Simulation summary

Nb5Ir4Pd [P4/mmm], (110) surface, 8.0 Å film by LDA => average DOS within approximately ±0.2 eV of the Fermi level 0.924 states/eV per atom
CrCuAl [P4/nmm], (101) surface, 8.3 Å film by r2SCAN+rVV10 => average DOS within approximately ±0.2 eV of the Fermi level 0.590 states/eV per atom
Y5CS5 [C2/m], (100) surface, 11.5 Å film by r2SCAN => average DOS within approximately ±0.2 eV of the Fermi level 0.213 states/eV per atom
ScHfCoZn(110) surface [P4mm], 6.7 Å film by PBEsol => average DOS within approximately ±0.2 eV of the Fermi level 0.862 states/eV per atom, largest atomic spin magnetic moment 0.000 μB
Ca2PtAu [P4/mmm] by HSE06 (remark: doubtful) => average DOS within approximately ±0.2 eV of the Fermi level 0.314 states/eV per atom
HfZrS₂Te₂ [C2/m], 2D form, 3 layers by optB88-vdW => average DOS within approximately ±0.2 eV of the Fermi level 0.140 states/eV per atom
Fe₄CoAl(110) surface [P4/mmm], 7.9 Å film by r2SCAN => average DOS within approximately ±0.2 eV of the Fermi level 0.583 states/eV per atom, spin polarization near the Fermi level -47.55 %, largest atomic spin magnetic moment 2.994 μB
Au₃O₄(001) surface [P2₁/c], 8.1 Å film by HSE06 => average DOS within approximately ±0.2 eV of the Fermi level 0.405 states/eV per atom